PBEsol gives Co4Pd (R-3m) a formation energy from the elements of 0.09 eV per atom.

PET-OMat-S (machine-learned potential) predicts that MgBePbGeP₄ (I-4) has a Debye temperature from elastic constants of 346.7 K.